Formula, Functional, Remark, Donor level (0/+1) above Ev [eV], Donor level (0/+1) below Ec [eV], Defect level ε(+1/0) with respect to the vacuum level [eV]
Nb on W's site in free-standing monolayer 2H-WS2, dielectric-dependent range-separated hybrid r2SCAN, depends on the cell's size; a charge is only barely stable; such values missed their lab check, 0.07, 2.86, -6.36